DFT results

When CdHg2S3 (Imm2) is calculated with Stillinger-Weber (force field) (remark: without LO-TO splitting), the highest Γ-point phonon frequency is 362 cm-1.
When SnGe3Si2N8 (Pm) is calculated with HSE06 hybrid DFT, the calculated smallest direct gap is 3.455 eV.
When Mg4ScNbO8 (I-4) is calculated with SevenNet-l3i5 (machine-learned potential), the average volume per atom is 13.9 Å^3/atom.
When Mn2PCl (P3m1) (no spin) is calculated with DFT (PBE) (remark: doubtful: it includes the strain energy of another functional's geometry), the ΔE vs. FM start is 497.8 meV per Mn atom.